DFT results

SnCdSi2O6 (C2/c); PBEsol; static dielectric constant ε_0: 14
SnSi4C5 (P3m1); PBE; lowest q = 0 optical phonon frequency ν_opt (minus sign if imaginary): 101.4 cm^-1; one-third of the trace of the high-frequency dielectric tensor: 7.626
Cd2SSe (P3m1); PBEsol (remark: without LO-TO splitting); ω_max(Γ): 264 cm^-1
FeCoPd (P3m1); PBEsol; V/N: 12 Å³ per atom